Simulation summary

the reaction CH2C(O)O* + O* → CHC(O)O* + OH* on Ru(10-15) by harmonic transition-state theory on optB88-vdW//rev-vdW-DF2 (remark: the same calculation in rev-vdW-DF2 missed its lab check on barriers) -> base-10 logarithm of the per-site forward rate constant in s⁻¹ at 200 °C and unit coverages -2.7, base-10 logarithm of the per-site forward rate constant in s⁻¹ at 300 °C and unit coverages 0.1, base-10 logarithm of the per-site forward rate constant in s⁻¹ at 400 °C and unit coverages 2.1, log10 k_b (s⁻¹ per site, unit coverages) at 300 °C 3.3